Computed values

Compound & System & Functional & Remark & Smallest bonded Sb–O distance [Å] & max. Sb-O bond distance [Å] & r(Sb_ads–O_surf) [Å] & Vertical position with respect to the top non-H surface atom prior to adsorption [Å] \\
\hline
silanol-terminated SiO$_{2}$ (α-cristobalite, (101) face) with 4.9 single ≡Si–OH sites per nm² & Sb atom (in C4H10O2Sb; bonded to 2 O, and to O of the surface) of the adsorbed product of the step O-H* + Sb(OEt)3 → O-Sb(OEt)2* + EtOH, surface coverage 0.61 nm⁻² & r2SCAN+rVV10 & the product may have lower forms & 1.94 & 1.98 & 1.95 & 1.4 \\